RhTe<sub>2</sub>S<sub>6</sub> in C2/m | r2SCAN+rVV10 | plasma frequency 1.46 eV | v<sub>F</sub>,rms 3.42 ×10⁵ m/s | λ × ρ<sub>0</sub> 81.0 ×10⁻¹⁶ Ω m² | ω<sub>p</sub>,min 0.67 eV | maximum plasma frequency 2.20 eV | product of bulk resistivity and mean free path (ρ<sub>0λ</sub>) along the optimal axis 37.0 ×10⁻¹⁶ Ω m²
Ti6Mn5Au in Immm | r2SCAN | plasma frequency 4.58 eV | v<sub>F</sub>,rms 3.68 ×10⁵ m/s | λ × ρ<sub>0</sub> 10.2 ×10⁻¹⁶ Ω m² | ω<sub>p</sub>,min 4.34 eV | maximum plasma frequency 5.02 eV | product of bulk resistivity and mean free path (ρ<sub>0λ</sub>) along the optimal axis 8.56 ×10⁻¹⁶ Ω m²
Zr<sub>2</sub>PdPt in Pmn2<sub>1</sub> | r2SCAN | plasma frequency 3.00 eV | v<sub>F</sub>,rms 3.14 ×10⁵ m/s | λ × ρ<sub>0</sub> 18.5 ×10⁻¹⁶ Ω m² | ω<sub>p</sub>,min 2.70 eV | maximum plasma frequency 3.26 eV | product of bulk resistivity and mean free path (ρ<sub>0λ</sub>) along the optimal axis 15.9 ×10⁻¹⁶ Ω m²
Sc2Pt4Al3 in Cmce | r2SCAN | plasma frequency 3.11 eV | v<sub>F</sub>,rms 3.87 ×10⁵ m/s | λ × ρ<sub>0</sub> 21.6 ×10⁻¹⁶ Ω m² | ω<sub>p</sub>,min 2.68 eV | maximum plasma frequency 3.52 eV | product of bulk resistivity and mean free path (ρ<sub>0λ</sub>) along the optimal axis 17.4 ×10⁻¹⁶ Ω m²